Within r2SCAN on r2SCAN+rVV10 geometries, substitutional gadolinium at the Hf site in the 180° polarization domain wall lying on (110) in Pca2_1 HfO2 (tetragonal pattern reversed, polar layers in register, charge -1, defect at (0, 0, 0) in the non-polar parent cell, one defect per 73 Å² of wall, wall moving with O crossing the cation plane) (remark: not checked against measurements; depends on the cell's width; uncorrected for its images' field, which can attract the wall) is found to have a highest overall energy barrier for domain-wall motion past the defect in the easier direction of 0.367 eV and a largest overall uphill energy for the domain wall to get past the defect, harder of the two directions of 0.425 eV.
substitutional nitrogen at the O site in the 180° polarization domain wall lying on (010) in Pca2_1 HfO2 (with the tetragonal pattern kept and the polar layers in register, at -2% biaxial strain across the polar axis, charge -1, defect at (0.25, 0.75, 0.25) of the non-polar parent's cell, 3-fold O site, one defect per 52 Å² of wall, wall moving with oxygen staying in its cation tetrahedron) was studied in r2SCAN on r2SCAN+rVV10 geometries (remark: not checked against measurements; the wall slides freely from some places; uncorrected for its images' field, which can attract the wall), where its highest overall energy barrier for domain-wall motion past the defect in the easier direction equals 0.495 eV and its largest overall uphill energy for the domain wall to get past the defect, harder of the two directions equals 0.497 eV.
Within LDA on r2SCAN+rVV10 geometries, a vacancy of O at the 180° domain wall on (010) in polar orthorhombic (Pca21) HfO2 (with the tetragonal pattern kept and the polar layers in register, at +1% biaxial strain across the polar axis, charge +2, defect at (0.25, 0.75, 0.25) of the non-polar parent's cell, 3-fold O site, one defect per 53 Å² of wall, wall moving with oxygen staying in its cation tetrahedron) (remark: not checked against measurements; the wall slides freely from some places; uncorrected for its images' field, which can attract the wall) is found to have a highest overall energy barrier for domain-wall motion past the defect in the easier direction of 0.824 eV and a largest overall uphill energy for the domain wall to get past the defect, harder of the two directions of 0.840 eV.
Sr_Hf–V_O complex at the 180° (100) domain wall in orthorhombic Pca2_1 Hf0.5Zr0.5O2 (tetragonal pattern inverted, polar layers aligned, layer-by-layer cation ordering along c, defect charge q = 0, located at (0, 0, 0) and (0.25, -0.25, 0.25) of the non-polar parent cell, 3-coordinate O site, one defect per 51 Å² of wall, oxygen crossing the cation plane as the wall moves) was studied in r2SCAN on r2SCAN+rVV10 geometries (remark: not checked against measurements; the wall slides freely from some places; a well on the path isn't counted), where its highest overall energy barrier for domain-wall motion past the defect in the easier direction equals 1.419 eV and its largest overall uphill energy for the domain wall to get past the defect, harder of the two directions equals 1.419 eV.